Relaxed structures from a DFT study of interstitial H near the interface of ZrO2/SiO2 on Si(001)

They can include metastable forms and reference structures, such as a clean host or a free molecule. Learned potentials proposed many of the starting structures, and made any amorphous part.

A periodic cell (H5O130Si122Zr33, charge -1), relaxed in r2SCAN:
290
Lattice="10.8885 0 0 0 10.8885 0 1.0815 -0.3679 38.1182" pbc="T T T"
O 2.865 2.731 0.183
O 8.321 8.115 0.245
Si 4.041 3.86 0.309
Si 9.464 9.271 0.296
Si 1.598 1.736 0.435
Si 2.002 7.037 0.395
Si 4.105 9.378 0.436
Si 7.2 6.972 0.523
Si 7.515 1.796 0.582
Si 9.187 3.575 0.627
Si 2.828 0.046 1.627
Si 0.245 8.14 1.564
Si 8.483 0.02 1.739
Si 5.68 2.777 1.671
Si 3.03 5.458 1.744
Si 8.308 5.378 1.816
Si 5.632 8.191 1.769
Si 0.104 2.757 1.877
Si 4.275 1.369 2.989
Si 9.787 6.785 3.014
Si 1.533 9.523 3.015
Si 1.563 4.15 3.091
Si 7.035 9.568 3.067
Si 9.785 1.288 3.217
Si 6.93 4.095 3.179
Si 4.342 6.797 3.151
Si 5.627 0.018 4.401
Si 2.929 2.725 4.391
Si 2.911 8.18 4.406
Si 8.403 8.155 4.384
Si 8.349 2.696 4.462
Si 0.212 5.478 4.458
Si 0.257 10.823 4.51
Si 5.644 5.455 4.553
Si 6.979 1.349 5.8
Si 1.608 1.358 5.804
Si 4.25 4.066 5.818
Si 9.733 4.079 5.794
Si 1.566 6.832 5.8
Si 7.059 6.823 5.82
Si 4.285 9.531 5.781
Si 9.734 9.482 5.81
Si 8.358 -0.024 7.128
Si 0.212 2.71 7.147
Si 2.905 5.453 7.149
Si 2.949 0.002 7.177
Si 5.633 2.712 7.156
Si 8.39 5.434 7.18
Si 11.09 8.142 7.181
Si 5.66 8.174 7.152
Si 9.714 1.338 8.487
Si 4.311 1.361 8.543
Si 1.558 4.095 8.509
Si 6.996 4.063 8.513
Si 4.291 6.788 8.503
Si 1.567 9.51 8.514
Si 7.025 9.526 8.521
Si 9.742 6.787 8.555
Si 11.053 -0.041 9.845
Si 5.688 0.002 9.886
Si 8.343 2.68 9.861
Si 2.948 2.763 9.857
Si 5.639 5.422 9.874
Si 11.091 5.416 9.904
Si 2.946 8.156 9.866
Si 8.362 8.152 9.895
Si 1.555 1.358 11.096
Si 9.678 4.047 11.211
Si 1.585 6.794 11.229
Si 6.981 6.785 11.234
Si 4.345 9.508 11.211
Si 7.023 1.338 11.301
Si 4.31 4.082 11.293
Si 9.703 9.513 11.279
Si 2.958 0.056 12.418
Si 11.055 2.629 12.464
Si 8.318 5.41 12.581
Si 2.956 5.489 12.627
Si 5.669 8.149 12.64
Si 11.107 8.143 12.584
Si 8.327 -0.061 12.705
Si 5.671 2.704 12.677
Si 1.524 4.017 13.743
Si 1.662 9.574 13.762
Si 4.274 1.282 13.945
Si 9.722 6.765 13.905
Si 9.775 1.292 13.956
Si 6.997 4.087 14.065
Si 4.252 6.887 14.069
Si 6.994 9.455 14.146
Si 2.624 2.487 15.091
Si 10.915 5.155 15.094
Si 0.552 0.147 15.187
Si 8.708 2.924 15.227
Si 3.284 8.748 15.231
Si 5.098 10.373 15.25
Si 5.834 5.736 15.358
Si 8.238 7.809 15.41
O 1.56 1.36 15.608
O 9.823 4.053 15.688
O 7.054 6.744 15.763
H 0.8 5.812 16.169
O 3.061 3.276 16.437
O 8.158 2.137 16.545
H 5.379 -0.085 16.649
O 11.215 10.219 16.587
O 2.51 8.629 16.693
O 5.098 5.408 16.77
O 8.979 8.082 16.839
Si 1.302 9.325 17.557
O 6.443 3.519 17.864
Si 7.824 2.687 18.044
Si 2.556 3.348 17.982
O 1.035 3.961 18.032
O 9.994 5.893 18.008
Si 9.779 7.499 18.14
Si 5.291 4.615 18.169
O 11.249 8.18 18.188
O 9.195 3.452 18.491
O 2.598 1.871 18.608
O 3.796 4.171 18.655
Si 10.477 4.469 18.653
O 1.985 10.218 18.711
O 7.395 1.491 19.014
O 5.927 5.503 19.351
O 8.917 7.869 19.468
Si 2.033 0.71 19.573
O 11.407 1.148 19.95
O 6.56 10.087 20.071
O 10.752 4.661 20.215
Si 7.47 0.536 20.314
O 9.059 0.214 20.465
O 2.911 0.56 20.912
Si 6.395 5.148 20.875
Si 10.329 0.952 21.118
O 7.796 4.384 21.077
Si 9.195 7.999 21.075
Zr 5.955 8.797 21.446
O 10.481 8.853 21.355
O 5.302 4.12 21.533
O 6.382 6.636 21.543
O 7.055 1.22 21.708
O 9.145 6.492 21.703
Zr 9.702 4.455 21.839
O 3.301 5.74 21.772
O 4.077 8.235 21.836
O 10.033 2.368 21.911
O 7.933 8.615 22.013
O 2.864 3.145 22.256
Si 3.926 4.347 22.308
O 1.536 7.572 22.308
O 10.891 0.166 22.427
Si 3.042 7.168 22.466
O 5.277 10.358 22.674
Zr 3.148 0.967 22.848
Zr 11.438 9.079 23.149
O 11.303 4.839 23.175
Zr 7.707 6.749 23.339
H 10.151 7.547 23.354
O 2.542 9.92 23.393
Zr 6.574 0.907 23.622
O 4.88 1.988 23.698
O 1.572 1.78 23.776
O 6.538 5.123 23.921
Zr 10.421 1.519 24.029
O 3.895 4.591 23.958
O 8.918 5.02 23.951
O 5.907 7.722 23.976
O 8.414 2.102 24.053
O 3.41 7.231 24.128
Zr 1.833 3.842 24.203
Zr 4.402 9.251 24.257
Zr 10.514 6.203 24.771
O 10.588 10.627 24.889
O 8.595 7.547 24.971
O 0.729 7.966 24.963
O 6.271 10.199 24.972
Zr 7.588 3.715 25.112
Zr 5.087 6.013 25.053
O 3.73 0.334 25.199
O 10.997 3.084 25.328
O 1.434 5.516 25.513
O 6.622 1.737 25.638
Zr 4.569 2.289 25.817
O 2.714 3.034 25.974
O 5.654 4.074 26.023
Zr 2.208 7.332 26.203
O 3.781 8.778 26.19
O 6.664 6.368 26.483
O 3.823 6.017 26.651
O 9.82 6.102 26.691
O 8.607 9.835 26.703
Zr 6.812 -0.156 26.861
Zr 8.299 7.666 26.93
Zr 10.554 10.422 26.937
O 1.502 0.819 27.034
O 8.04 3.811 27.04
O 1.365 9.182 27.111
Zr 3.076 10.51 27.058
O 9.96 1.489 27.197
Zr 0.949 2.765 27.221
O 4.754 0.947 27.478
O 6.458 8.912 27.724
Zr 6.527 4.968 27.998
O 10.042 8.041 28.145
O 1.898 6.852 28.234
O 7.3 1.194 28.327
O 10.432 3.982 28.323
O 2.279 3.765 28.454
Zr 8.93 2.542 28.56
O 4.931 3.71 28.561
Zr 3.403 5.465 28.64
O 8.073 6.222 28.684
Zr 10.023 5.944 28.831
O 5.231 6.43 29.037
O 2.894 9.686 29.064
O 10.654 10.384 29.077
Zr 0.895 8.575 29.173
Zr 5.633 1.917 29.356
O 0.858 1.931 29.568
O 7.307 3.502 29.575
Zr 5.776 8.371 29.557
O 5.454 10.576 29.886
O 3.728 1.555 30.037
O 11.06 7.016 30.302
Zr 2.335 2.991 30.376
O 9.231 1.887 30.481
O 2.88 5.128 30.544
O 7.399 8.238 30.562
Zr 3.641 10.421 30.727
Zr 10.889 0.529 30.792
O 9.56 4.665 30.945
O 4.474 8.537 31.139
O 0.987 9.423 31.099
O 5.85 2.541 31.438
Zr 7.929 3.281 31.578
O 1.97 0.928 31.814
O 1.062 3.717 31.895
Si 7.703 8.453 32.132
Si 10.583 4.539 32.172
O 3.52 3.42 32.271
O 7.084 4.986 32.275
Zr 11.165 7.932 32.334
O 9.168 7.917 32.427
O 9.871 0.105 32.506
O 2.425 7.256 32.459
O 7.434 10.001 32.505
Si 4.844 2.637 32.711
Zr 2.526 5.219 32.651
O 11.225 5.867 32.822
O 7.81 1.753 32.86
O 3.198 9.886 32.944
O 6.522 7.631 32.978
Si 8.392 0.279 33.125
O 4.273 1.159 33.107
Si 2.752 0.529 33.199
O 4.744 5.976 33.188
Zr 4.08 8.009 33.186
O 9.779 3.635 33.302
Si 6.389 5.981 33.301
O 5.45 3.346 34.058
O 11.209 8.747 34.166
O 1.922 0.831 34.519
O 2.413 5.225 34.629
O 7.195 5.859 34.72
O 8.242 0.083 34.752
Si 9.988 3.469 34.945
O 3.404 7.637 35.058
O 11.511 2.922 35.312
O 8.803 2.527 35.485
O 9.639 4.934 35.529
O 9.255 7.49 35.471
O 3.49 2.575 35.556
Si 5.117 2.827 35.576
Si 10.754 8.156 35.582
O 6.201 1.6 35.744
Si 1.959 1.993 35.65
Si 8.485 6.08 35.685
Si 2.428 6.469 35.654
Si 7.812 1.264 35.76
O 11.814 7 35.978
O 5.441 3.826 36.833
O 10.798 9.242 36.828
O 1.869 1.282 37.111
O 2.858 5.875 37.116
O 7.85 6.012 37.185
O 8.155 0.782 37.26
H 5.838 9.577 37.344
H 10.768 3.639 37.427
O 4.105 7.872 38.09

A periodic cell (H5O130Si122Zr33, charge -1), relaxed in r2SCAN:
290
Lattice="10.8885 0 0 0 10.8885 0 1.0815 -0.3679 38.1182" pbc="T T T"
O 2.862 2.735 0.188
O 8.32 8.122 0.246
Si 4.042 3.861 0.306
Si 9.465 9.276 0.292
Si 1.597 1.738 0.439
Si 2.004 7.046 0.396
Si 4.106 9.388 0.445
Si 7.202 6.977 0.522
Si 7.515 1.802 0.588
Si 9.188 3.582 0.632
Si 2.828 0.054 1.637
Si 0.245 8.148 1.567
Si 8.486 0.026 1.742
Si 5.68 2.784 1.677
Si 3.032 5.464 1.744
Si 8.309 5.386 1.822
Si 5.635 8.197 1.773
Si 0.105 2.764 1.881
Si 4.275 1.379 2.999
Si 9.787 6.795 3.022
Si 1.532 9.531 3.023
Si 1.565 4.159 3.095
Si 7.036 9.576 3.074
Si 9.785 1.297 3.223
Si 6.929 4.104 3.185
Si 4.342 6.805 3.155
Si 5.629 0.027 4.411
Si 2.93 2.737 4.401
Si 2.912 8.189 4.414
Si 8.405 8.166 4.395
Si 8.349 2.706 4.469
Si 0.215 5.488 4.466
Si 0.257 10.834 4.519
Si 5.645 5.466 4.561
Si 1.607 1.37 5.815
Si 6.98 1.361 5.811
Si 4.25 4.079 5.829
Si 9.733 4.09 5.804
Si 1.567 6.843 5.81
Si 7.057 6.835 5.831
Si 4.284 9.541 5.792
Si 9.735 9.496 5.823
Si 8.36 -0.007 7.143
Si 2.949 0.014 7.189
Si 0.212 2.724 7.16
Si 5.633 2.726 7.168
Si 8.39 5.447 7.192
Si 2.908 5.468 7.163
Si 5.66 8.187 7.166
Si 11.091 8.155 7.193
Si 9.714 1.356 8.507
Si 1.559 4.11 8.522
Si 6.996 4.078 8.528
Si 4.292 6.804 8.523
Si 1.566 9.524 8.53
Si 7.025 9.542 8.534
Si 4.311 1.374 8.555
Si 9.741 6.803 8.569
Si 5.69 0.018 9.9
Si 11.051 -0.027 9.863
Si 8.342 2.7 9.884
Si 2.949 2.777 9.869
Si 5.644 5.439 9.895
Si 11.093 5.434 9.917
Si 2.946 8.173 9.888
Si 8.363 8.171 9.911
Si 1.555 1.375 11.109
Si 9.677 4.076 11.231
Si 4.35 9.527 11.231
Si 7.022 1.35 11.322
Si 4.312 4.095 11.307
Si 1.579 6.812 11.25
Si 6.986 6.808 11.259
Si 9.699 9.53 11.303
Si 2.963 0.078 12.434
Si 11.048 2.645 12.472
Si 2.957 5.503 12.638
Si 8.334 5.451 12.615
Si 11.102 8.163 12.614
Si 8.321 -0.048 12.737
Si 5.672 2.718 12.695
Si 5.675 8.171 12.668
Si 1.519 4.031 13.745
Si 1.665 9.597 13.774
Si 4.272 1.299 13.969
Si 9.774 1.313 13.974
Si 9.726 6.806 13.973
Si 7.008 4.108 14.068
Si 4.251 6.901 14.081
Si 6.994 9.469 14.198
Si 2.615 2.508 15.1
Si 10.933 5.173 15.115
Si 0.553 0.166 15.201
Si 8.716 2.955 15.244
Si 3.268 8.749 15.25
Si 5.081 10.384 15.282
Si 5.84 5.745 15.356
Si 8.234 7.833 15.509
O 1.56 1.377 15.635
O 9.837 4.074 15.708
O 7.049 6.751 15.795
H 0.84 5.804 16.19
O 3.045 3.335 16.425
O 8.155 2.19 16.567
O 11.196 10.218 16.589
H 5.355 -0.07 16.682
O 2.465 8.596 16.698
O 5.1 5.383 16.755
O 8.9 8.087 16.988
Si 1.278 9.325 17.566
Si 2.577 3.372 17.982
O 6.486 3.569 17.962
O 10.012 5.9 18.01
Si 7.857 2.71 18.081
O 1.061 3.982 18.084
Si 5.302 4.65 18.181
Si 9.767 7.489 18.246
O 11.211 8.224 18.256
O 2.638 1.873 18.549
O 9.241 3.451 18.534
O 3.818 4.18 18.666
Si 10.502 4.493 18.685
O 1.998 10.227 18.689
O 7.443 1.483 19.013
O 5.892 5.615 19.331
Si 2.053 0.735 19.525
O 8.984 7.729 19.661
O 11.42 1.195 19.863
O 6.588 10.067 20.031
O 10.761 4.759 20.244
Si 7.509 0.501 20.296
O 9.105 0.172 20.44
Si 6.389 5.194 20.828
O 2.936 0.59 20.858
O 7.853 4.551 20.966
Si 10.363 0.97 21.052
Si 9.168 7.996 21.267
Zr 5.904 8.767 21.391
O 5.406 4.055 21.465
O 3.615 5.826 21.586
O 6.392 6.634 21.581
O 10.363 8.945 21.594
O 7.106 1.198 21.688
O 9.972 2.374 21.817
Zr 9.678 4.439 21.823
O 2.905 3.221 22.132
O 9.317 6.589 22.116
O 1.64 7.773 22.139
O 7.83 8.593 22.072
Si 4.013 4.379 22.204
O 4.139 8.179 22.189
O 11.067 0.289 22.347
Si 2.953 6.968 22.582
O 5.371 10.304 22.636
Zr 3.152 1.082 22.783
Zr 0.726 9.22 23.13
H 2.072 5.782 23.202
O 11.101 4.611 23.25
Zr 7.58 6.67 23.433
O 2.577 10.039 23.364
Zr 6.607 0.873 23.595
O 4.906 1.958 23.642
O 1.63 1.919 23.735
O 3.989 4.565 23.877
O 6.467 5.031 23.936
Zr 10.47 1.638 23.958
O 8.428 2.084 24.046
O 8.81 4.95 24.051
Zr 1.909 3.984 24.166
O 5.923 7.639 24.186
Zr 4.416 9.204 24.199
O 3.384 7.236 24.264
O 11.496 7.85 24.723
O 10.65 -0.16 24.819
Zr 10.413 6.044 24.822
O 8.76 7.521 24.874
O 6.249 10.179 24.964
Zr 5.04 5.952 25.11
O 3.711 0.359 25.196
Zr 7.531 3.659 25.153
O 11.003 3.099 25.352
O 6.607 1.706 25.619
O 1.36 5.496 25.579
Zr 4.534 2.241 25.781
O 2.734 3.092 25.939
O 5.609 4.039 26.1
Zr 2.15 7.351 26.133
O 3.735 8.801 26.178
O 6.726 6.297 26.458
O 8.618 9.82 26.619
O 3.756 6.033 26.667
O 9.778 6.03 26.703
Zr 6.816 -0.183 26.844
Zr 8.307 7.637 26.878
Zr 10.541 10.49 26.862
O 1.495 0.845 27.018
O 1.285 9.171 26.993
Zr 3.061 10.513 27.031
O 8.013 3.776 27.075
O 9.945 1.516 27.18
Zr 0.949 2.797 27.192
O 4.734 0.949 27.47
O 6.511 8.867 27.698
Zr 6.511 4.938 28.04
O 9.979 7.98 28.14
O 1.862 6.887 28.203
O 7.287 1.166 28.323
O 10.421 3.974 28.346
O 2.275 3.779 28.448
Zr 8.923 2.528 28.566
Zr 3.359 5.503 28.649
O 4.909 3.713 28.653
O 8.035 6.213 28.706
Zr 9.973 5.917 28.886
O 5.21 6.436 29.011
O 2.81 9.685 29.018
O 10.623 10.378 29.024
Zr 0.839 8.568 29.12
Zr 5.612 1.9 29.349
Zr 5.793 8.367 29.542
O 0.86 1.921 29.573
O 7.305 3.485 29.588
O 5.405 10.517 29.826
O 3.718 1.522 30.047
O 11.038 7.019 30.298
Zr 2.339 2.987 30.361
O 9.225 1.871 30.488
O 2.835 5.147 30.547
O 7.402 8.245 30.569
Zr 3.585 10.374 30.689
Zr 10.881 0.511 30.764
O 9.559 4.66 30.946
O 4.448 8.507 31.106
O 0.979 9.412 31.058
O 5.859 2.493 31.444
Zr 7.925 3.256 31.588
O 1.957 0.905 31.809
O 1.065 3.7 31.895
Si 7.706 8.443 32.14
O 3.538 3.421 32.24
Si 10.588 4.526 32.171
O 7.078 4.966 32.275
Zr 11.169 7.927 32.32
O 9.169 7.9 32.432
O 9.876 0.08 32.492
O 2.419 7.247 32.463
O 7.436 9.987 32.527
Si 4.842 2.619 32.706
Zr 2.526 5.208 32.652
O 11.227 5.858 32.812
O 7.826 1.737 32.877
O 3.196 9.871 32.923
O 6.517 7.616 32.971
Si 8.408 0.262 33.133
O 4.257 1.156 33.124
Si 2.745 0.513 33.189
O 4.742 5.964 33.185
Zr 4.082 7.999 33.171
O 9.781 3.628 33.302
Si 6.387 5.966 33.299
O 5.445 3.335 34.053
O 11.209 8.742 34.156
O 1.92 0.812 34.517
O 2.413 5.221 34.633
O 7.2 5.852 34.716
O 8.27 0.074 34.764
Si 9.993 3.463 34.946
O 3.412 7.634 35.047
O 11.514 2.91 35.312
O 8.806 2.526 35.49
O 9.645 4.93 35.528
O 9.259 7.486 35.469
Si 1.96 1.976 35.647
O 3.492 2.56 35.558
Si 5.119 2.813 35.571
Si 10.758 8.156 35.575
O 6.208 1.589 35.736
Si 8.49 6.076 35.682
Si 2.434 6.471 35.651
Si 7.821 1.259 35.761
O 11.821 7.005 35.975
O 5.444 3.813 36.829
O 10.799 9.242 36.823
O 1.87 1.273 37.114
O 2.865 5.885 37.116
O 7.855 6.012 37.184
O 8.155 0.786 37.268
H 10.768 3.644 37.431
H 5.84 9.591 37.355
O 4.106 7.883 38.095

A periodic cell (H5O130Si122Zr33, charge -1), relaxed in r2SCAN:
290
Lattice="10.8885 0 0 0 10.8885 0 1.0815 -0.3679 38.1182" pbc="T T T"
O 2.862 2.732 0.184
O 8.319 8.116 0.242
Si 4.041 3.859 0.303
Si 9.465 9.269 0.291
Si 1.599 1.733 0.439
Si 2.004 7.039 0.395
Si 4.105 9.381 0.431
Si 7.202 6.97 0.52
Si 7.518 1.797 0.584
Si 9.191 3.578 0.624
Si 2.833 0.049 1.628
Si 0.248 8.145 1.562
Si 8.491 0.023 1.737
Si 5.683 2.783 1.669
Si 3.036 5.462 1.742
Si 8.314 5.382 1.816
Si 5.635 8.196 1.764
Si 0.107 2.764 1.876
Si 4.279 1.377 2.988
Si 9.79 6.793 3.014
Si 1.536 9.53 3.014
Si 1.567 4.158 3.089
Si 4.346 6.805 3.148
Si 7.038 9.575 3.064
Si 9.789 1.296 3.216
Si 6.933 4.103 3.177
Si 5.634 0.028 4.4
Si 2.935 2.737 4.39
Si 2.917 8.19 4.404
Si 8.408 8.166 4.383
Si 8.353 2.707 4.46
Si 0.22 5.49 4.457
Si 0.264 10.835 4.51
Si 5.65 5.467 4.551
Si 1.613 1.372 5.803
Si 6.984 1.363 5.799
Si 4.255 4.08 5.816
Si 9.738 4.092 5.792
Si 1.572 6.846 5.799
Si 7.063 6.837 5.819
Si 4.29 9.544 5.779
Si 9.74 9.497 5.809
Si 8.366 -0.005 7.127
Si 0.219 2.727 7.146
Si 2.913 5.471 7.149
Si 2.956 0.019 7.175
Si 5.64 2.73 7.154
Si 8.397 5.45 7.178
Si 0.209 8.159 7.179
Si 5.667 8.191 7.152
Si 4.317 1.381 8.54
Si 9.721 1.359 8.489
Si 1.564 4.116 8.506
Si 7.003 4.082 8.513
Si 4.299 6.809 8.505
Si 1.575 9.529 8.514
Si 7.032 9.546 8.519
Si 9.747 6.807 8.552
Si 11.062 -0.021 9.844
Si 5.698 0.025 9.882
Si 8.352 2.704 9.864
Si 2.955 2.787 9.852
Si 5.651 5.446 9.876
Si 11.098 5.441 9.9
Si 2.955 8.18 9.87
Si 8.371 8.175 9.893
Si 1.562 1.384 11.091
Si 9.685 4.079 11.212
Si 1.588 6.82 11.229
Si 6.993 6.813 11.238
Si 4.358 9.537 11.211
Si 7.03 1.359 11.301
Si 4.317 4.107 11.288
Si 9.711 9.535 11.28
Si 2.973 0.091 12.412
Si 11.062 2.657 12.458
Si 8.335 5.449 12.591
Si 2.963 5.516 12.621
Si 5.684 8.181 12.643
Si 11.115 8.171 12.591
Si 8.336 -0.04 12.707
Si 5.679 2.731 12.67
Si 1.534 4.041 13.735
Si 1.672 9.614 13.752
Si 4.284 1.317 13.945
Si 9.776 1.328 13.949
Si 9.739 6.8 13.933
Si 7.002 4.118 14.054
Si 4.251 6.924 14.057
Si 7.014 9.478 14.163
Si 2.636 2.525 15.095
Si 10.934 5.172 15.097
Si 0.56 0.193 15.168
Si 8.705 2.957 15.224
Si 3.298 8.796 15.22
Si 5.116 10.409 15.245
Si 5.828 5.764 15.335
Si 8.246 7.825 15.453
O 1.572 1.396 15.614
O 9.834 4.073 15.678
O 7.05 6.761 15.751
H 0.839 5.802 16.174
O 3.071 3.333 16.431
O 8.135 2.191 16.546
H 5.383 -0.052 16.648
O 11.197 10.251 16.556
O 5.081 5.442 16.743
O 2.534 8.709 16.691
O 8.936 8.048 16.922
Si 1.29 9.371 17.529
O 6.536 3.676 17.905
Si 2.621 3.374 17.993
O 10.079 5.863 18
Si 7.863 2.757 18.052
O 1.108 3.978 18.123
O 11.266 8.193 18.128
Si 5.327 4.715 18.167
Si 9.82 7.458 18.165
O 9.275 3.435 18.481
O 2.694 1.875 18.565
O 3.863 4.196 18.667
Si 10.53 4.46 18.708
O 1.909 10.267 18.717
O 7.397 1.6 19.043
O 5.902 5.696 19.312
Si 2.064 0.768 19.552
O 9.089 7.739 19.598
O 0.595 1.327 19.959
O 6.68 10.147 19.96
Si 7.552 0.59 20.293
O 10.697 4.644 20.287
O 9.153 0.321 20.395
H 11.21 6.998 20.516
Si 6.425 5.372 20.823
O 2.959 0.556 20.866
O 7.833 4.618 20.991
Si 9.973 7.583 20.999
Si 10.388 1.058 21.1
Zr 5.934 8.991 21.377
O 5.341 4.367 21.519
O 6.462 6.877 21.476
O 7.084 1.181 21.714
O 3.193 5.818 21.755
O 10.098 8.932 21.835
Zr 9.64 4.46 21.93
O 9.993 2.413 21.95
O 9.267 6.582 22.135
O 4.14 8.268 22.111
O 2.97 3.159 22.16
Si 3.921 4.446 22.243
O 1.525 7.794 22.261
O 11.007 0.279 22.378
Si 2.968 7.224 22.517
O 7.323 9.054 22.671
O 5.032 10.542 22.669
Zr 3.242 1.024 22.786
O 11.36 4.857 23.182
Zr 11.47 9.267 23.262
Zr 7.507 7.085 23.384
O 2.477 10.029 23.425
Zr 6.586 0.786 23.625
O 1.619 1.847 23.742
O 4.958 2.022 23.751
O 3.895 4.634 23.897
O 6.632 5.256 23.95
Zr 10.432 1.567 24.02
O 9.005 4.615 24.049
O 8.401 1.932 24.087
Zr 1.884 3.833 24.198
O 3.249 7.196 24.178
Zr 4.334 9.252 24.245
O 5.768 7.675 24.33
Zr 10.4 5.951 24.846
O 11.418 7.803 24.799
O 8.735 7.412 24.929
O 10.633 10.641 24.857
O 6.143 10.148 25.006
Zr 7.532 3.623 25.096
Zr 5.047 5.939 25.109
O 3.683 0.353 25.23
O 11.026 3.081 25.331
O 1.357 5.44 25.602
O 6.619 1.641 25.687
Zr 4.568 2.205 25.853
O 2.736 3.037 25.984
O 5.622 4.032 26.001
Zr 2.092 7.302 26.135
O 3.649 8.771 26.165
O 6.68 6.297 26.549
O 8.588 9.747 26.627
O 3.746 6.03 26.665
O 9.776 5.982 26.756
Zr 6.785 -0.227 26.869
Zr 8.289 7.57 26.942
Zr 10.494 10.43 26.923
O 1.459 0.803 27.041
O 7.998 3.729 27.035
O 1.244 9.132 27.038
O 9.923 1.481 27.146
Zr 3.022 10.478 27.054
Zr 0.946 2.757 27.216
O 4.743 0.843 27.508
O 6.477 8.828 27.742
Zr 6.508 4.889 28.027
O 1.838 6.84 28.219
O 9.956 7.944 28.198
O 7.291 1.093 28.362
O 10.408 3.917 28.357
Zr 8.897 2.483 28.548
O 4.916 3.606 28.541
O 2.261 3.741 28.466
Zr 3.341 5.468 28.633
O 8.034 6.147 28.742
Zr 9.975 5.864 28.919
O 5.193 6.359 29.044
O 2.802 9.645 29.036
Zr 0.828 8.526 29.148
O 10.591 10.348 29.05
Zr 5.609 1.837 29.363
O 0.862 1.878 29.575
O 7.293 3.441 29.58
Zr 5.768 8.302 29.566
O 5.402 10.481 29.881
O 3.709 1.489 30.055
O 11.052 6.971 30.326
Zr 2.332 2.95 30.38
O 9.225 1.854 30.483
O 2.856 5.098 30.549
O 7.387 8.198 30.581
Zr 3.579 10.341 30.707
Zr 10.87 0.489 30.783
O 9.551 4.638 30.952
O 4.421 8.461 31.119
O 0.959 9.385 31.075
O 5.839 2.484 31.442
Zr 7.914 3.231 31.581
O 1.95 0.88 31.823
O 1.051 3.677 31.896
Si 7.697 8.413 32.148
Si 10.575 4.501 32.181
O 3.515 3.381 32.267
O 7.074 4.943 32.275
Zr 11.163 7.895 32.337
O 9.162 7.874 32.44
O 9.864 0.071 32.508
O 2.408 7.217 32.475
O 7.43 9.959 32.525
Si 4.833 2.593 32.715
Zr 2.516 5.18 32.656
O 11.215 5.827 32.833
O 7.802 1.712 32.867
O 3.19 9.844 32.934
O 6.508 7.591 32.984
Si 8.389 0.241 33.137
O 4.259 1.124 33.131
Si 2.743 0.488 33.201
O 4.735 5.934 33.19
Zr 4.074 7.968 33.183
O 9.767 3.598 33.304
Si 6.381 5.938 33.304
O 5.443 3.313 34.055
O 11.205 8.724 34.163
O 1.919 0.789 34.528
O 2.408 5.196 34.637
O 7.196 5.824 34.72
O 8.243 0.056 34.766
Si 9.982 3.44 34.948
O 3.402 7.609 35.056
O 11.504 2.887 35.31
O 8.793 2.505 35.49
O 9.638 4.908 35.527
O 9.254 7.466 35.469
O 3.484 2.549 35.557
Si 5.111 2.801 35.575
Si 10.752 8.136 35.58
O 6.194 1.575 35.75
Si 1.954 1.96 35.65
Si 8.485 6.055 35.684
Si 2.424 6.445 35.656
Si 7.806 1.241 35.767
O 11.811 6.98 35.978
O 5.438 3.811 36.824
O 10.798 9.229 36.82
O 1.866 1.263 37.119
O 2.858 5.866 37.122
O 7.853 5.998 37.186
O 8.15 0.769 37.271
H 5.836 9.581 37.338
H 10.773 3.643 37.424
O 4.105 7.875 38.084
